Computed values

ZrAl<sub>4</sub>SiO<sub>10</sub> (space group Amm2) | DFT (r2SCAN) (remark: doubtful) | electron effective mass: 2.69 m_e
Nb<sub>2</sub>SrCa<sub>3</sub>O<sub>9</sub> (space group P-3m1) | hybrid DFT (HSE06) | electron effective mass: 0.68 m_e